Calculations on ordered TaW0.2Mo0.8 (P4/mmm) with DFT-PBEsol (remark: without LO-TO splitting) yield a maximum zone-center phonon frequency (no LO-TO splitting) of 244 1/cm.
With DFT-PBEsol, we obtain for intermetallic RuCuZn2 (R-3m) (remark: without LO-TO splitting) a maximum zone-center phonon frequency (no LO-TO splitting) of 259 1/cm.
Calculations on ordered RuGe0.5Si0.5 (Fm-3m) with PET-OMat-S (machine-learned potential) (remark: without LO-TO splitting) yield a maximum zone-center phonon frequency (no LO-TO splitting) of 265 1/cm.
With rVV10, we obtain for Mg2VI6 (C2/m) (remark: without LO-TO splitting) a maximum zone-center phonon frequency (no LO-TO splitting) of 237 1/cm.
Calculations on ScNbPt2Sn2 (Pmn21) with DFT-r2SCAN (remark: without LO-TO splitting) yield a maximum zone-center phonon frequency (no LO-TO splitting) of 262 1/cm.
With DFT-PBEsol, we obtain for SrRhO6At (P312) (remark: without LO-TO splitting) a maximum zone-center phonon frequency (no LO-TO splitting) of 634 1/cm.
With DFT-PBEsol, we obtain for intermetallic LaNi2Ga (P63/mmc) (remark: without LO-TO splitting) a maximum zone-center phonon frequency (no LO-TO splitting) of 250 1/cm.
With DFT-PBEsol, we obtain for intermetallic FePt5Zn4 (P4/mmm) (remark: without LO-TO splitting) a maximum zone-center phonon frequency (no LO-TO splitting) of 257 1/cm.
Calculations on LiYPo2 (R-3m) with DFT-PBEsol (remark: without LO-TO splitting) yield a maximum zone-center phonon frequency (no LO-TO splitting) of 213 1/cm.
With DFT-PBEsol, we obtain for intermetallic Ti2NbAl3 (Cmmm) (remark: without LO-TO splitting) a maximum zone-center phonon frequency (no LO-TO splitting) of 320 1/cm.
With SevenNet-0+D3(BJ) (machine-learned potential), we obtain for the magnesium tin oxide MgSn7O8 (Amm2) (remark: without LO-TO splitting) a maximum zone-center phonon frequency (no LO-TO splitting) of 504 1/cm.
Calculations on intermetallic CoPdAu2Sn4 (C2/m) with DFT-PBEsol (remark: without LO-TO splitting) yield a maximum zone-center phonon frequency (no LO-TO splitting) of 230 1/cm.